DFT-PBE gives a Nb3Te4(0001) slab in P6_3/m, no. 176 (film thickness 5.5 Å) a mean nearest-neighbor separation of 2.745 Å, a geometric slab thickness excluding atomic radii of 4.280 Å and a minimum distance between any two atoms of 2.647 Å.
DFT-r2SCAN predicts that a neutral Ge monovacancy (V_Ge) in GeSi2 in C2/m, no. 12 (-3% biaxial strain in the (001) plane (cubic {311}), 36-atom supercell) has a computed E_LUMO − E_HOMO of 0.000 eV.
DFT-PBEsol gives a Fe2PtPd(1 1 0) slab in Pmmm, no. 47 (film thickness 6.5 Å) a surface formation energy of 2.04 J/m^2.
DFT-PBE gives neutral antisite Mn on the Ga sublattice (Mn_Ga) (site 1 of 2) in defect chalcopyrite MnGa2S4 (calculated in a cell of 35 atoms) a mean radial displacement of the defect's first coordination shell (positive outward) of 0.026 Å and a maximum host-atom displacement of 0.036 Å.
HSE03 gives a free-standing 2D crystal of GeSb2Se2Te2 in R3m, no. 160 (layer number N = 1) a computed Eg^dir of 1.143 eV.
MACE-MPA-0 (machine-learned potential) predicts that a FeNiB2(1 0 0) slab in Pmn2_1, no. 31 (film thickness 7.7 Å) has a surface formation energy of 2.50 J/m^2.
DFT (LDA) gives a free-standing 2D crystal of ordered In0.5Ga0.5Se in R3m, no. 160 (2 monolayers) (remark: doubtful) an ionisation energy of 5.82 eV.
PET-MAD-S 1.6 (machine-learned potential) predicts that the (100) surface of NbMoSi4 in Cmmm (6.9 Å film) has a surface formation energy of 2.14 J/m^2.
DFT-PBEsol gives an ω-Ti(0001) slab (film thickness 9.3 Å) a mean nearest-neighbor separation of 2.618 Å, a geometric slab thickness excluding atomic radii of 8.103 Å and a minimum distance between any two atoms of 2.606 Å.
DFT-PBE predicts that Mo on a lattice site (Mo_Ta) in Ta in Im-3m, no. 229 (1-in-32 replacement) has an a of 3.315 Å, a mean distance between the dopant and its 8 nearest neighbours of 2.819 Å and a change in average atomic volume of -0.465 %.
DFT-PBEsol predicts that La incorporated on the Hf sublattice (La_Hf) in tetragonal HfO2 (+0.5% biaxial strain in the (001) plane, 1/8 doping) has a net spin magnetization integrated over the cell of 0.927 μ_B and a maximum local spin moment of 0.077 μ_B.
DFT-PBE gives the (100) surface of CoFe in C2/m (16.9 Å film) a surface formation energy of 2.53 J/m^2.